DFT results

Crystal  Space group  Case  Method  Remark  Mean atomic volume [Å^3/atom]
BiFeSrBaO$_{6}$  F$\bar{4}$3m  -  PET-OMat-S (machine-learned potential)  not the ground state  14.3
HfCrSr$_{2}$O$_{6}$  Fm$\bar{3}$m  -  PBEsol  -  12.2
GaInAs$_{2}$  P3m1  (0001)-plane biaxial strain: -0.5%  PET-OMat-S (machine-learned potential)  -  26.5
TiZrSi$_{4}$  Amm2  P = 8 GPa  CHGNet 0.3.0 (machine-learned potential)  -  14.7
SnCuAg$_{2}$  P$\bar{6}$m2  P = 4 GPa  PET-OMAD-S (machine-learned potential)  -  16.8
NiPt$_{2}$IrSi$_{4}$  Pm  -  PBEsol  -  13.9
CrMo$_{3}$N$_{4}$  P2/m  (001)-plane biaxial strain: +2%  PBE  doubtful  9.9
FeEu$_{2}$Sb$_{2}$  P6$_{3}$mc  -  PBE+U  -  29.6